{"formula": "orthorhombic Pd4InSi(210) surface", "sg": "Pnma, no. 62", "xc": "DFT-PBEsol", "work function Φ [eV]": 4.8}
{"formula": "orthorhombic TiB(001) surface", "sg": "Pnma, no. 62", "xc": "DFT-r2SCAN", "work function Φ [eV]": 3.5}
{"formula": "tetragonal Ti4Co4Ge7(301) surface", "sg": "I4/mmm, no. 139", "case": "NSP calculation", "xc": "DFT-r2SCAN", "work function Φ [eV]": 4.7}
{"formula": "Sc3Ag4Al4", "sg": "Immm", "case": "(103) surface", "xc": "DFT-r2SCAN", "work function Φ [eV]": 3.4}
{"formula": "orthorhombic TaW3(110) surface", "sg": "Immm, no. 71", "xc": "DFT-r2SCAN", "work function Φ [eV]": 4.4}
{"formula": "B2 MnZn(210) surface", "sg": "Pm-3m, no. 221", "xc": "DFT-r2SCAN", "work function Φ [eV]": 4.2}
{"formula": "Ti3V2Si3", "sg": "P63/mcm", "case": "(11-22) surface", "xc": "DFT-r2SCAN", "work function Φ [eV]": 4.1}
{"formula": "corundum-type Ti2O3(0001) surface", "sg": "R-3c, no. 167", "xc": "DFT-r2SCAN", "work function Φ [eV]": 3.4, "observed": "Ti2O3 (R-3c): work function 3.9 eV (single crystal, (10-12) face, UHV cleaved)"}
{"formula": "orthorhombic Ti5Sn(131) surface", "sg": "Cmmm, no. 65", "xc": "DFT-r2SCAN", "work function Φ [eV]": 4.2}
{"formula": "tetragonal Ta4NiGa(001) surface", "sg": "P4/nbm, no. 125", "case": "NSP calculation", "xc": "DFT-r2SCAN", "work function Φ [eV]": 4.8}
{"formula": "Sc3ZnGa2", "sg": "P-3m1", "case": "(12-34) surface", "xc": "DFT-r2SCAN", "work function Φ [eV]": 3.6}
{"formula": "monoclinic NiAs2(100) surface", "sg": "C2/c, no. 15", "case": "NSP calculation", "xc": "DFT-r2SCAN", "work function Φ [eV]": 4.6}